Within AM05, a (11-20) slab of ordered Ga0.75Al0.25N (space group P3m1, no. 156) (thickness t = 4.7 Å) is found to have an ionization potential of 5.41 eV.

Within HSE06@PBE, the neutral Li interstitial (Li_i) in SeS2 (space group C2, no. 5) (cell size N_atoms = 24) (remark: doubtful) is found to have a calculated max. energy gap near E_F of 0.798 eV.

A (11-20) slab of CuPt-ordered In0.5Ga0.5Sb (thickness t = 6.6 Å) was studied in PET-MAD-S 1.6 (machine-learned potential), where its surface energy equals 0.50 J/m².

ZrSn2GeO8 (space group I-4, no. 82) was studied in MACE-MPA-0 (machine-learned potential) (remark: doubtful: the cell and its end members may not have kept one structure), where its Zr3GeO8–Sn3GeO8 mixing energy (I-42m endmembers as reference) equals 13.08 meV per atom.